First-principles data

According to DD-PBE0, interstitial H in amorphous InGaZnO4 of low density (4.75 g/cm³) (remark: a learned potential made the glass; not checked against measurements) has a std. dev. among sites of the +1/-1 transition energy level (only hydride sites kept for q = -1) of 0.18 eV.
At the LAK on r2SCAN geometries level, a Zn atom (bonded to 5 O; 3.47 Å from the defect) at an O vacancy holding one H (charge +1; as H on metal; the missing O was bonded to 1 In, 1 Ga and 1 Zn; nearest metals Ga at 1.6 Å, Zn at 2.0 Å, In at 2.4 Å, Zn at 3.5 Å and Zn at 3.7 Å) in In-Ga-Zn oxide (amorphous, 2:1:2 metal atomic ratio) (remark: such values missed their lab check; a learned potential made the glass) shows a ⁶⁷Zn quadrupole coupling constant (C_Q) of -14.4 MHz.
According to GGA-PBEsol, Cd on W's site in W [Im-3m] (remark: this method missed its lab check) has a change in defect formation energy at -1.5% volumetric strain under hydrostatic deformation of 72 meV, a change in defect formation energy at +1.5% volumetric strain under hydrostatic deformation of -76 meV, a formation energy relative to the unstrained crystal at -2% biaxial strain in the (110) plane of 100 meV, a formation energy relative to the unstrained crystal at +2% biaxial strain in the (110) plane of -135 meV, a ΔE^f (σ ∥ [100], ε = -1%) of 14 meV and a ΔE^f (σ ∥ [100], ε = +1%) of -30 meV.
According to r2SCAN+rVV10//rev-vdW-DF2, adsorbed CN on the Ni/Si-terminated (111) surface of NiSi (1.16 nm² of surface per periodic cell) (remark: not checked against measurements; the surface itself rearranges; at best metastable in rev-vdW-DF2) has an average formation energy per adsorbate at a coverage of 13.8 nm⁻², relative to gas-phase CH4, NH3 and H2 of 3.55 eV.
According to HSE06 ΔSCF on r2SCAN+rVV10 geometries, a surface O atom (bonded to Si, and to Si of the adsorbate; level with the adsorbate-free surface's top heavy atom) beside the adsorbed product of the step O-SiMe2(NMe2)* + N2H4 → O-SiMe2(NHNH2)* + HNMe2 (earlier: SiMe2(NMe2)2 binds at O-H and loses NMe2 as HNMe2) on (101)-oriented α-cristobalite SiO2 with a single-silanol surface concentration of 4.9 × 10¹⁴ cm⁻² (surface coverage 0.61 nm⁻²) (remark: its lab check passed, but had no case like this; the product may have lower forms) has an O 1s core-electron binding energy (CEBE) from the adsorbate-free substrate's vacuum level on a scale anchored to one measured line of 537.50 eV and an O 1s relative binding energy (substrate line set to zero) of -0.45 eV.
According to HSE, a Si interstitial adjacent to a substitutional Ge impurity in c-elemental silicon (charge +1, spin 1/2, about Cs symmetry, nucleus: Si with 6 Si at 2.41 to 2.53 Å, part of the defect and with the most spin) (remark: this charge is never the stable one) has a N↑ − N↓ in the atom's Voronoi cell of 0.246 electrons, a s-orbital spin population in the atom's PAW sphere of 0.010 electrons, a Np↑ − Np↓ in the atom's PAW sphere of 0.087 electrons and a Nd↑ − Nd↓ in the atom's PAW sphere of 0.006 electrons.
At the DD-PBE0 on HSE06 geometries level, B on Hf's site in monoclinic HfO2 [P21/c] (charge +1, spin 1, about C1 symmetry, nucleus: Hf with 7 O at 2.03 to 2.25 Å, 6.3 Å from the atom with the most spin) (remark: a lower, rearranged state exists) shows a N↑ − N↓ in the atom's Voronoi cell of 0.009 electrons.
At the transition-state theory on optB88-vdW//r2SCAN+rVV10 (no better than guessing on published processes) level, the initial uptake of tetrakis(dimethylamido)molybdenum with no inhibitor on bare TiN(100) versus amorphous SiO2 with 4.1 OH per nm² (precursor at 10 Pa) (remark: r2SCAN+rVV10 missed its lab check on sticking probabilities; first steps on ideal surfaces, not a film's selectivity; one patch of a glass that a learned potential made; the slab has a lower form; this approach missed its lab check on selectivity; uptake on SiO2 may be too high; uptake on TiN(100) may be too high) shows a log10 of the uptake rate on TiN(100) over that on SiO2 at 150 °C of 0.0, a log10 of the uptake rate on TiN(100) over that on SiO2 at 250 °C of 0.0 and a log10 of the uptake rate on TiN(100) over that on SiO2 at 350 °C of 0.0.